Computed values

optB86b-vdW on r2SCAN geometries gives vacancy-mediated migration of Zn in AlIr (Pm-3m, no. 221) (on Ir's site, paired with a vacancy of Ir) (remark: not checked against measurements) a solute-vacancy binding energy (positive if they attract) of 0.01 eV.
RPBE on r2SCAN geometries predicts that vacancy-mediated migration of Be in AlRu (Pm-3m, no. 221) (on Ru's site, paired with a vacancy of Ru) (remark: not checked against measurements) has a solute-vacancy binding energy (positive if they attract) of 0.26 eV.
PBEsol on r2SCAN geometries gives Si migration by the vacancy mechanism in HfC (Fm-3m) (on C's site, paired with a vacancy of C) (remark: not checked against measurements) a solute-vacancy binding energy (positive if they attract) of 0.13 eV.
optB86b-vdW on r2SCAN geometries predicts that Mo migration by the vacancy mechanism in IrO2 (P42/mnm) (on Ir's site, paired with a vacancy of Ir) (remark: not checked against measurements) has a solute-vacancy binding energy (positive if they attract) of 1.55 eV.
PBEsol on r2SCAN geometries gives vacancy-mediated migration of Ca in MoN (Pnma, no. 62) (on Mo's site, paired with a vacancy of Mo, axes b < c < a) (remark: not checked against measurements; the perfect host can distort, which makes this less sure; a structure wasn't relaxed in its final electronic state) a solute-vacancy binding energy (positive if they attract) of 0.51 eV.
PBEsol on r2SCAN geometries predicts that vacancy-mediated migration of In in AlRh (Pm-3m, no. 221) (on Rh's site, paired with a vacancy of Rh) (remark: not checked against measurements; may not be converged with the cell's size) has a solute-vacancy binding energy (positive if they attract) of 0.28 eV.
optB86b-vdW on r2SCAN geometries predicts that Re migration by the vacancy mechanism in Mo2C (Pbcn) (on Mo's site, paired with a vacancy of Mo, axes a < c < b) (remark: not checked against measurements) has a solute-vacancy binding energy (positive if they attract) of 0.22 eV.
DFT-r2SCAN gives Sc migration by the vacancy mechanism in MoSi2 (I4/mmm) (on Mo's site, paired with a vacancy of Mo) (remark: not checked against measurements; may not be converged with the cell's size) a solute-vacancy binding energy (positive if they attract) of 0.20 eV.
RPBE on r2SCAN geometries gives vacancy-mediated migration of In in AlMo3 (Pm-3n, no. 223) (on Mo's site, paired with a vacancy of Mo) (remark: not checked against measurements) a solute-vacancy binding energy (positive if they attract) of 1.57 eV.
DFT-r2SCAN predicts that vacancy-mediated migration of Sc in CZr (Fm-3m, no. 225) (on Zr's site, paired with a vacancy of Zr) (remark: not checked against measurements) has a solute-vacancy binding energy (positive if they attract) of 0.62 eV.
RPBE on r2SCAN geometries predicts that vacancy-mediated migration of Ca in MoP (P-6m2, no. 187) (on Mo's site, paired with a vacancy of Mo) (remark: not checked against measurements; a structure wasn't relaxed in its final electronic state) has a solute-vacancy binding energy (positive if they attract) of 0.29 eV.
optB86b-vdW on r2SCAN geometries gives vacancy-mediated migration of Ag in Al3Ni2 (P-3m1, no. 164) (on Ni's site, paired with a vacancy of Ni) (remark: not checked against measurements) a solute-vacancy binding energy (positive if they attract) of 0.12 eV.
optB86b-vdW on r2SCAN geometries gives vacancy-mediated migration of Au in AlSc (Pm-3m, no. 221) (on Sc's site, paired with a vacancy of Sc) (remark: not checked against measurements) a solute-vacancy binding energy (positive if they attract) of 0.12 eV.
RPBE on r2SCAN geometries predicts that vacancy-mediated migration of Mo in AlOs (Pm-3m, no. 221) (on Al's site, paired with a vacancy of Al) (remark: not checked against measurements; in the lowest pair an atom of Os has filled the Al vacancy and left its own site empty) has a solute-vacancy binding energy (positive if they attract) of 0.12 eV.
optB86b-vdW on r2SCAN geometries gives Sc migration by the vacancy mechanism in V2AlC (P63/mmc) (on Al's site, paired with a vacancy of Al) (remark: not checked against measurements) a solute-vacancy binding energy (positive if they attract) of 0.00 eV.
PBEsol on r2SCAN geometries gives vacancy-mediated migration of Zn in CMo (P-6m2, no. 187) (on Mo's site, paired with a vacancy of Mo) (remark: not checked against measurements; the host rearranges differently round the pair and the lone vacancy) a solute-vacancy binding energy (positive if they attract) of 0.79 eV.